First-principles data

[HSE06 on r2SCAN+rVV10 geometries] a 3-layer stack of InSe in AbbA BccB CaaC stacking, sites lettered from the bottom, anions in capitals, in an applied vertical field D/ε0, positive upward, atoms held fixed (remark: not checked against measurements): computed band gap under an applied electric field of -2 V/nm = 1.481 eV, computed band gap under an applied electric field of 0 V/nm = 1.632 eV, computed band gap under an applied electric field of 2 V/nm = 1.501 eV